Computed values

formula	symmetry	case	method	result
K2LiScBr6	I4/m	-0.75% biaxial strain in the (001) plane	HSE06 hybrid DFT	calculated minimum direct band gap 4.605 eV; E_strained − E_unstrained 0.300 meV per atom; mean in-plane stress (negative in compression) -0.204 GPa
C18H12N6NiS4	#2	-	r2SCAN+D3(BJ)	lattice constant a 7.329 Å; unit-cell parameter b 8.843 Å; c-axis length 9.294 Å; ρ_calc 1.655 g/cc; mean nearest-neighbour (NN) spacing 1.209 Å; shortest C nearest-neighbour distance 1.080 Å